{"compound": "YAlCO", "space_group": "P63mc", "method": "r²SCAN", "remark": "signs depend on the cell's orientation", "ionic part of the EO coefficient r33 [pm/V]": 4.55, "ionic part of the EO coefficient r51 [pm/V]": -0.66, "ionic part of the EO coefficient r13 [pm/V]": 0.07}
{"compound": "trigonal RbAg₃Cd(CN)₆", "space_group": "P312, No. 149", "method": "r²SCAN", "remark": "signs depend on the cell's orientation", "ionic part of the EO coefficient r22 [pm/V]": -0.48, "ionic part of the EO coefficient r41 [pm/V]": 0.10}
{"compound": "Nd3CuSnS7", "space_group": "P63", "method": "r²SCAN", "remark": "signs depend on the cell's orientation", "ionic part of the EO coefficient r33 [pm/V]": 1.58, "ionic part of the EO coefficient r13 [pm/V]": -1.17, "ionic part of the EO coefficient r51 [pm/V]": -0.68, "ionic part of the EO coefficient r41 [pm/V]": -0.08}
{"compound": "triclinic RhSi₃P₂", "space_group": "P1, No. 1", "method": "r²SCAN", "remark": "signs depend on the cell's orientation", "ionic part of the EO coefficient r33 [pm/V]": 0.03, "ionic part of the EO coefficient r53 [pm/V]": 0.11, "ionic part of the EO coefficient r31 [pm/V]": -0.06, "ionic part of the EO coefficient r12 [pm/V]": 0.13, "ionic part of the EO coefficient r32 [pm/V]": -0.01, "ionic part of the EO coefficient r43 [pm/V]": 0.04}
{"compound": "orthorhombic ZnBeTe₂", "space_group": "Pmn2₁, No. 31", "method": "r²SCAN and r²SCAN+rVV10", "remark": "signs depend on the cell's orientation", "ionic part of the EO coefficient r33 [pm/V]": 0.33, "ionic part of the EO coefficient r23 [pm/V]": 0.06, "ionic part of the EO coefficient r13 [pm/V]": 0.04, "ionic part of the EO coefficient r42 [pm/V]": -0.04, "ionic part of the EO coefficient r51 [pm/V]": -0.04}
{"compound": "rhombohedral YCuSc₄S₈", "space_group": "R3m, No. 160", "method": "r²SCAN", "remark": "signs depend on the cell's orientation", "ionic part of the EO coefficient r33 [pm/V]": 0.71, "ionic part of the EO coefficient r51 [pm/V]": -0.55, "ionic part of the EO coefficient r22 [pm/V]": 0.52, "ionic part of the EO coefficient r13 [pm/V]": -1.15}
{"compound": "fresnoite-type Ba₂TiGe₂O₈", "space_group": "P4bm, No. 100", "method": "r²SCAN", "remark": "signs depend on the cell's orientation", "ionic part of the EO coefficient r51 [pm/V]": 4.80, "ionic part of the EO coefficient r13 [pm/V]": 1.63, "ionic part of the EO coefficient r33 [pm/V]": -0.25}
{"compound": "hexagonal NaLa₂(CO₃)₃F", "space_group": "P-6m2, No. 187", "method": "r²SCAN", "remark": "signs depend on the cell's orientation", "ionic part of the EO coefficient r22 [pm/V]": -2.32}
{"compound": "orthorhombic Ca₂InGaO₅", "space_group": "Cmc2₁, No. 36", "method": "r²SCAN", "remark": "signs depend on the cell's orientation", "ionic part of the EO coefficient r23 [pm/V]": 1.07, "ionic part of the EO coefficient r42 [pm/V]": 1.05, "ionic part of the EO coefficient r51 [pm/V]": -0.40, "ionic part of the EO coefficient r13 [pm/V]": -0.32, "ionic part of the EO coefficient r33 [pm/V]": -0.23}
{"compound": "orthorhombic Sr₂ZnSb₂", "space_group": "Cmc2₁, No. 36", "method": "r²SCAN and r²SCAN+rVV10", "remark": "signs depend on the cell's orientation", "ionic part of the EO coefficient r33 [pm/V]": -1.27, "ionic part of the EO coefficient r42 [pm/V]": -0.52, "ionic part of the EO coefficient r13 [pm/V]": 0.16, "ionic part of the EO coefficient r51 [pm/V]": 0.05, "ionic part of the EO coefficient r23 [pm/V]": 0.43}
{"compound": "tetragonal AgBSe₂", "space_group": "I-42d, No. 122", "method": "r²SCAN", "remark": "signs depend on the cell's orientation", "ionic part of the EO coefficient r41 [pm/V]": -1.12, "ionic part of the EO coefficient r63 [pm/V]": -0.10}
{"compound": "tetragonal Zr₂Pt₂GaBi", "space_group": "I-42d, No. 122", "method": "r²SCAN", "remark": "signs depend on the cell's orientation", "ionic part of the EO coefficient r41 [pm/V]": 0.49, "ionic part of the EO coefficient r63 [pm/V]": 0.56}